First-principles data

Compound; Space group; Case; Theory; Average volume per atom [Å³/atom]
ZrTi2N3; I4/mmm; -2% biaxial strain in the (001) plane; GGA-PBEsol; 9.9
Hf2ZrS6; P-3m1; -2.25% biaxial strain in the (0001) plane; PBE+D3(BJ); 20.8